compound  space group  functional  remark  magnetization M [Bohr magnetons per atom]
AgKPO4  Pccm  r²SCAN  -  0.0
triclinic CeP5O14  -  r²SCAN  the magnetic order is undecided  0.1
FeZnO3  P-1  r²SCAN  -  0.0
Dy2S3  R-3c  r²SCAN+rVV10  4f moments left out  0.0
Sr2InTaO6  P21/c  HSE06  -  0.0
ZrMnIr2  Fm-3m  PBEsol  -  1.2
InClF2  P4_2/mnm  r²SCAN+rVV10  -  0.0
SnRbF3  R3m  rev-vdW-DF2  -  0.0
Ga12FeY4  Im-3m  r²SCAN  -  0.1
NaCrS2O8  C2/m  r²SCAN+U  -  0.0
PbCdYb2  Fm-3m  r²SCAN  -  0.0
rock-salt CuBr  -  r²SCAN+D4  -  0.0
RbHSO4·H2O  P1  rev-vdW-DF2  -  0.0
BiInCsSb  Pc  r²SCAN+rVV10  -  0.0
AlP  Cmc21  HSE06  -  0.0
K2PtIn  I-42m  r²SCAN  -  0.0
InBe2LiTe4  I-4  HSEsol  -  0.0
Ag3Gd  I4/mmm  r²SCAN  -  0.0
RaVHO2  P4/mmm  r²SCAN+U+rVV10  -  0.0
NaFeO(SO4)  C2/c  r²SCAN  -  0.0
Hg3Cs2I8  Cm  PBE  -  0.0
scheelite NbCeO4  -  PBE  -  0.2
TiO2  P6_3/mmc  PBE  -  0.0
BaN3Cl  P2_1/m  r²SCAN  -  0.0
Cu6La4O4Se5  I4/mmm  r²SCAN  -  0.0
DySeF  P4/nmm  r²SCAN  4f moments left out  0.0
Cr2MoC2  Cmcm  r²SCAN  -  0.0
Mo2NiO6  Pnnm  r²SCAN+U  -  0.0
PdBaSe2S4  P4_2/m  r²SCAN+rVV10  -  0.0
AgSe2  Pnnm  r²SCAN  -  0.0
Al2TlAsO6  P-3  r²SCAN+rVV10  -  0.0
SnPt2Se6  P-31m  r²SCAN+rVV10  -  0.0